According to harmonic transition-state theory on RPBE//rev-vdW-DF2, the elementary step Mo(CH3C(O)CHC(CH2)O)(ads) → Mo(ads) + CH3C(O)CHC(CH2)O(ads) on the Mo(321) surface has a log10(kf/s⁻¹) at 200 °C of 0.2, a log10(kf/s⁻¹) at 300 °C of 2.4, a log10(kf/s⁻¹) at 400 °C of 3.9 and a log10(k_rev/s⁻¹) at 300 °C, per site at unit coverages of 1.4.

According to harmonic transition-state theory on rev-vdW-DF2, CH2C(CH)O(ads) → CHC(CH)O(ads) + H(ads) on the Ru(10-15) surface (remark: this method missed its lab check on barriers) has a log10(kf/s⁻¹) at 200 °C of 5.9, a log10(kf/s⁻¹) at 300 °C of 7.2, a log10(kf/s⁻¹) at 400 °C of 8.1 and a log10(k_rev/s⁻¹) at 300 °C, per site at unit coverages of 6.9.

According to harmonic transition-state theory on rev-vdW-DF2, the reaction cyclo[C(CH3)CH2CH2CHCH]* → MeCpH* + H* on Rh(111) (MeCpH: 1-methylcyclopentadiene) (remark: this method missed its lab check on barriers; the saddle is mainly another motion than the bond's breaking) has a log10(kf/s⁻¹) at 200 °C of 8.9, a log10(kf/s⁻¹) at 300 °C of 9.6, a log10(kf/s⁻¹) at 400 °C of 10.0 and a log10(k_rev/s⁻¹) at 300 °C, per site at unit coverages of 5.1.

According to harmonic transition-state theory on r2SCAN+rVV10//rev-vdW-DF2, CCHCH2CCCHCHC(ads) → CCHCHCCCH2CC(ads) + H(ads) on the Ir(211) surface (remark: the same calculation in rev-vdW-DF2 missed its lab check on barriers) has a log10(kf/s⁻¹) at 200 °C of 3.1, a log10(kf/s⁻¹) at 300 °C of 5.1, a log10(kf/s⁻¹) at 400 °C of 6.5 and a log10(k_rev/s⁻¹) at 300 °C, per site at unit coverages of 4.5.